Calculated properties

CuRhS2 (space group P21/m) / r²SCAN / G-modulus: 28.2 GPa / Young's modulus E: 77.7 GPa / negative ratio of transverse to axial strain: 0.38 / density ρ: 5.31 g/cm³ / bulk modulus under hydrostatic loading: 101 GPa / A<sub>U</sub>: 4.1
Zr<sub>2</sub>GeTe (space group R3m, #160) / r²SCAN / G-modulus: 59.0 GPa / Young's modulus E: 148 GPa / negative ratio of transverse to axial strain: 0.26 / density ρ: 7.01 g/cm³ / bulk modulus under hydrostatic loading: 102 GPa / A<sub>U</sub>: 0.91
Cu<sub>11</sub>Rh (space group C2/m, #12) / r²SCAN / G-modulus: 54.8 GPa / Young's modulus E: 149 GPa / negative ratio of transverse to axial strain: 0.36 / density ρ: 9.50 g/cm³ / bulk modulus under hydrostatic loading: 171 GPa / A<sub>U</sub>: 2.3
Sn<sub>3</sub>Ga<sub>5</sub>Ba<sub>2</sub> (space group C2/c, #15) / r²SCAN / G-modulus: 15.2 GPa / Young's modulus E: 41.3 GPa / negative ratio of transverse to axial strain: 0.36 / density ρ: 6.23 g/cm³ / bulk modulus under hydrostatic loading: 47.3 GPa / A<sub>U</sub>: 14